Simulation summary

Within DFT (r2SCAN), a Ga atom (bonded to 4 O; 3.29 Å from the defect) at an O vacancy with one H 2.6 Å away (charge -1; as H on metal; the missing O was bonded to 3 Ga; the metals nearest to the vacant site are Ga at 1.4 Å, Ga at 1.6 Å, Ga at 2.2 Å, Ga at 3.4 Å and Zn at 3.4 Å) in amorphous Ga-Zn oxide (Ga:Zn = 2:1) (remark: not checked against measurements; a learned potential made the glass; metals trap two of the electrons; without the cell's charged background, about 0.2 eV higher per unit of positive charge; with the core hole its sign may differ) is found to have an initial-state Ga 1s core-level binding energy shift relative to the Ga average in the defect-free film of -0.24 eV and an initial-state ΔBE(Ga 1s) vs. the same atom without the defect of -0.41 eV.
Sr substituting for Al in Al4Sb3As (P-43m, no. 215) (an ordered alloy) was studied in G0W0@r²SCAN + r²SCAN+rVV10 relaxation energies (remark: spin-orbit coupling matters here, and is left out; not converged with the cell's size; not checked against measurements), where its trap level E_t − E_v (-/0) equals 0.54 eV.
A substrate-free layer, 1.66 nm thick, parallel to the (101) plane of IrSi (iridium monosilicide) (Pnma, no. 62) (24 atomic layers, both faces Ir-terminated and cut 0.21 Å above the next Si layer) was studied in RPBE on rescaled r²SCAN geometries (remark: this method missed its lab check on elements' work functions), where its Φ equals 4.51 eV.
Within HISS, Sn substituting for Si next to S substituting for O in quartz (silica) (P3_221, no. 154) (net spin 0 μB at charge +2 and 1 μB at charge +1, in a metastable form at charge +2) (remark: it has rearranged away from the named sites; one charge is never the lowest (negative U)) is found to have a configuration-coordinate difference ΔQ between the q = +2 and q = +1 equilibrium geometries of 15.22 amu^½ Å and a maximum ionic displacement between the +2 and +1 charge states of 1.06 Å.
W(NtBu)2(NMe2)2 adsorbed on bare bixbyite Y2O3(111) (coverage 0.52 per nm², intact) was studied in RPBE-D3//r²SCAN+rVV10 (remark: not checked against measurements), where its electronic adsorption energy ΔE_ads, exothermic negative equals -2.09 eV.
the third transition state for Si–N bond cleavage by aqueous HF2⁻ in the silicon nitride cluster model SiF3-NHSiH3 (4 further explicit waters, etchant at 1 mol/L, associative path; at this point: Si-O forms) was studied in ωB97M-V/SMD//B3LYP-D4, where its Wiberg bond index of the Si–N bond to the leaving group equals 0.50, its IAO charge on the central Si atom equals 2.04 e, its leaving-nitrogen IAO charge equals -0.97 e and its Wiberg bond index of the forming Si–O bond equals 0.04.
Within r²SCAN+rVV10, Nb(110) slab, initially bare, with O surface coverage of 1.1 atoms per square nanometre (0.92 nm² cell) is found to have a n_bb,broken per simulation cell of 0.
Within r²SCAN ΔSCF on r²SCAN+rVV10 geometries, a Cl atom (bonded to Ti; Cl-Ti 2.20 Å) of intact adsorbed TiCl4 on amorphous HfO2 with 6.7 F per nm² (coverage 0.84 per nm²) (remark: its lab check passed, but had no case like this; one small patch, and a learned potential made the glass; the surface is metastable, as it has a lower form; a bond of the surface opens) is found to have a Cl 2p3/2 core ionization energy (relative to the vacuum level of the surface with no adsorbate, calibrated using one experimental peak) of 203.69 eV.
HCOOH* dissociation to HCOO* + H* on CO/Ir(211) with 9.1 CO species/nm² (1.09 nm² cell) was studied in harmonic transition-state theory on RPBE//rev-vdW-DF2 (remark: any barrier to entering the layer is left out), where its log10 of the reactive sticking probability at 300 °C, assuming no blocking by the layer equals -14.2.
the reaction Al(CH3)2Cl* → Al(CH3)Cl* + CH3* on Al-terminated RuAl(100) precovered with 3.1 (Cp) per nm² (1.61 nm² cell) was studied in optB88-vdW//rev-vdW-DF2 (remark: the same calculation in rev-vdW-DF2 missed its lab check on clean surfaces' barriers; the saddle has no imaginary mode on a rigid slab; it binds differently on the clean surface; the clean surface's cell may differ in width), where its TS energy shift, covered minus clean surface, gas-referenced equals 1.14 eV.
Within optB88-vdW//rev-vdW-DF2, SiBr2* → SiBr* + Br* on Si-terminated NbSi2(10-12) with 15.6 Si/nm² preadsorbed (1.53 nm² cell) (remark: not checked against measurements; the surface itself rearranges; an adsorbed state may be short-lived; the layer rearranges into a lower form than its reference; the layer has a lower arrangement that the search missed; the layer is metastable) is found to have a surface reaction energy ΔE, each adsorbate in its own cell of -0.06 eV.
a 4-atom Nb cluster on hydroxylated α-Al2O3(0001), with 15.3 bridging OH per nm² (unreacted with the surface) was studied in DFT (PBEsol) (remark: the same calculation in r2SCAN+rVV10 missed its lab check; may include a change of the surface itself; rests on an intact structure that is metastable against reacting with the surface), where its energy of the heaped or upright form relative to the flat-lying form equals -0.06 eV.
Within harmonic transition-state theory on optB88-vdW//rev-vdW-DF2, the reaction TiBr4* → TiBr3* + Br* on Al-terminated γ-TiAl(110) precovered with 3.7 CH3CH(CH2)CH3 per nm² (1.37 nm² cell) (remark: the same calculation in rev-vdW-DF2 missed its lab check on clean surfaces' barriers; the surface itself rearranges; the program warned about an electronic state; an adsorbed state may be short-lived; the layer rearranges into a higher form than its reference, and a lower one may exist; may include a further rebuilding of the surface; getting through the layer probably has a higher barrier; no saddle, as the path falls straight to the products; may be too fast, as any rise to the separated fragments isn't counted) is found to have a decadic logarithm of the forward rate coefficient in s⁻¹ at 200 °C of 10.9, a decadic logarithm of the forward rate coefficient in s⁻¹ at 300 °C of 10.9 and a decadic logarithm of the forward rate coefficient in s⁻¹ at 400 °C of 11.0.
Within rev-vdW-DF2, the band of the Si-O stretch of OH bonded to Si (mixed with the bend of OH bonded to Si; motion of the slab's own bonds; 5 modes per cell) at the reacting site after the step O-H* + HfCl4 → O-HfCl3* + HCl on OH-terminated Si(111) (one OH per surface Si atom) (1.2 nm² cell) (remark: not checked against measurements; an idealized termination; the product may have lower forms) is found to have an infrared band strength per cell for out-of-plane polarisation of 110 km/mol.
An ordered monolayer of the carboxylic acid C12H24O3 (R-COOH → RCOO* + H*, R = 11-hydroxyundecyl, H* on a surface anion) on adsorbate-free AlN(10-10) (2.59 molecules per nm², 2 per cell) was studied in rev-vdW-DF2, where its number of gauche defects in the tails equals 1 per cell, its average number of bonds between adsorbate and surface, N_b equals 2 per molecule and its average adsorbate–substrate bond length d(O–Al) equals 1.88 Å.
the reaction SiH3CH3* → SiH2CH3* + H* on Si-terminated MnP-type RhSi(011) (axes b < a < c) precovered with 12.6 Si per nm² (1.58 nm² cell) was studied in r²SCAN+rVV10//rev-vdW-DF2 (remark: the same calculation in rev-vdW-DF2 missed its lab check on clean surfaces' barriers; the search may have missed a lower arrangement of the layer; it binds differently on the clean surface), where its TS energy shift, covered minus clean surface, gas-referenced equals 0.69 eV.
Within HSE06 on r²SCAN geometries, an H atom (neighbours Zn at 1.66 Å (which has 3 O), Zn at 1.67 Å (3 O); nearest O at 2.82 and 2.94 Å) at an O vacancy holding two H (charge 0; as two H on metals; the missing O was bonded to 4 Zn; nearest metals Zn at 1.8 Å, Zn at 2.1 Å, Zn at 2.4 Å, Zn at 2.8 Å and Ga at 3.4 Å) in amorphous oxide with a metal composition of In:Ga:Zn = 1:3:6 (remark: such values missed their lab check, which had only other elements; a learned potential made the glass) is found to have a ²H quadrupole coupling constant C_Q of 0.066 MHz and an EFG tensor asymmetry of 0.46.
Within transition-state theory with Eckart tunneling on ωB97M-V//ωB97X-D3(BJ), the gas-phase protolysis Al(CH3CH(CH3)O)(CH3)2 + CH3C(O)OH → Al(CH3CH(CH3)O)(CH3C(O)O)(CH3) + CH4 (remark: this method missed its lab check on rates; overstated, as the saddle lies below the reactants) is found to have a log10 of the ratio of reaction rate to collision rate at 100 °C in the high-pressure limit of 0.0, a log10 of the ratio of reaction rate to collision rate at 200 °C in the high-pressure limit of -0.1, a log10 of the ratio of reaction rate to collision rate at 300 °C in the high-pressure limit of -0.8 and a log10 of the ratio of reaction rate to collision rate at 400 °C in the high-pressure limit of -1.6.
a regular O atom (as a self-trapping site) near the interface of amorphous HfO2 on amorphous SiO2 (0.6 Å into the amorphous HfO2 from interface 2, at a site bonded to 1 Hf + 1 Si) was studied in hybrid DFT (HSE06) (remark: one site in one model; shallow levels aren't counted), where its thermodynamically stable charge state with E_F at the valence band maximum of amorphous HfO2 equals 1 e and its charge state of lowest formation energy at the conduction band minimum of amorphous HfO2 equals 0.00 e.
C bound to the O vacancy in IrO2 (iridium oxide) (P4_2/mnm, no. 136) (C next to 3 Ir and 1 O, including the vacancy's formation, C taken from diamond, removed O referred to the pure element) was studied in PBEsol on rescaled r²SCAN geometries (remark: not checked against measurements), where its dissolution energy neglecting zero-point vibrations equals 2.97 eV.
interstitial H near the interface of Al2O3 on cation-terminated In0.5Ga0.5As(001) (4.3 Å into the In0.5Ga0.5As from interface 1, the upper cation-terminated (001) face of In0.5Ga0.5As against Al2O3, bonded to 1 As at charge +1, bonded to 1 Ga at charge -1) was studied in hybrid DFT (HSE06) (remark: one site in one model), where its total spin magnetisation in charge state 0 equals 1 μB, its shortest interatomic distance from the H atom to a bonded neighbour, Ga, charge state 0 equals 1.698 Å, its IAO charge of the H atom, charge state 0 equals -0.07 e and its Hirshfeld spin population of the most spin-polarized atom, As, charge state 0 equals 0.34 μB.
Within r²SCAN+rVV10 on r²SCAN geometries, Rh_i in a-C:H with 36 at.% H (charge +1, Fermi level at mid-gap, mean over cells' lowest sites) (remark: not checked against measurements; the glass is a bond-switching model; the glass settled further in some cells) is found to have an incorporation energy with respect to bulk Rh of 2.65 eV and an E_sol (ref. free Rh atom) of -3.14 eV.
An ordered alloy with Hf on 1 of 16 Mo sites in Mo (Im-3m) (neutral Mo15Hf cell of symmetry Pm-3m) was studied in DFT (r2SCAN), where its average lattice parameter a referred to the host unit cell equals 3.169 Å.
The etch step *PdCl + *Cl → PdCl2(g) (the Pd is an adatom, and takes Cl from the terrace) on Cl-covered Pd(111) (3.8 Cl atoms per nm² on the terrace) (1.05 nm² cell) was studied in r²SCAN+rVV10 (remark: r2SCAN+rVV10's magnetism here may be an artefact; the open-shell product is less sure), where its ZPE correction to the reaction energy toward the non-interacting products equals -0.02 eV.